DFT results

An H atom (of a hydroxyl; nearest O at 0.981 and 1.98 Å; its O has In at 2.26 Å (which has 6 O), In at 2.28 Å (7 O), In at 2.39 Å (6 O), In at 2.54 Å (6 O)) at interstitial H (charge +1; as a hydroxyl; nearest metals In at 2.6 Å, In at 2.7 Å, In at 2.7 Å, Ga at 2.8 Å and In at 3.0 Å) in amorphous oxide with a metal composition of In:Ga:Zn = 3:2:1 was studied in r2SCAN meta-GGA (remark: such values missed their lab check, which had only other elements; a learned potential made the glass), where its ²H quadrupolar coupling constant (C_Q) equals 0.251 MHz and its electric field gradient asymmetry parameter equals 0.06. Ruddlesden-Popper-type Ca<sub>4</sub>Hf<sub>3</sub>O<sub>10</sub> ((001) epitaxial film at a biaxial misfit strain of +2%, P21/c phase) was studied in GGA-PBEsol (remark: not checked against measurements; the Ruddlesden-Popper cell can't hold tilts that may lower it), where its lowest Γ-point optical phonon frequency (34-atom cell, no LO-TO splitting) equals 61 cm⁻¹ and its ω<sub>max</sub>(Γ) (optical modes, 34-atom cell, no LO-TO splitting) equals 758 cm⁻¹.